DFT results

crystal, case, functional, remark, "binding energy of the Ir 4f7/2 photoemission line (zero at the Fermi level, calibrated using one measured line) [eV]", ΔEB(Ir 4f7/2) relative to the substrate line [eV], initial-state Ir 4f7/2 chemical shift referenced to the substrate signal [eV], ΔBE_final(Ir 4f7/2) vs. substrate peak [eV]
clean Ir(111), "Ir atom (bonded to 6 C, and to 3 Ir of the surface) of intact adsorbed (1,3-cyclohexadiene)(methylcyclopentadienyl)iridium, surface coverage 0.98 nm⁻²", r2SCAN ΔSCF on r2SCAN+rVV10 geometries, "its lab check passed, but had no case like this; partly dissociated, with a bond stretched by over 18%; less sure for a transition metal in a compound", 61.25, 0.44, -0.02, 0.46